Computed values

With r2SCAN+rVV10, we obtain for Rh a (V − V_rev-vdW-DF2)/V_rev-vdW-DF2 for the relaxed structures of -1.8 %.
Calculations on hcp Hf with r2SCAN+rVV10 yield a (V − V_rev-vdW-DF2)/V_rev-vdW-DF2 for the relaxed structures of 0.4 %.
With RPBE, we obtain for alpha-MoSi2 (I4/mmm) a (V − V_rev-vdW-DF2)/V_rev-vdW-DF2 for the relaxed structures of 1.5 %.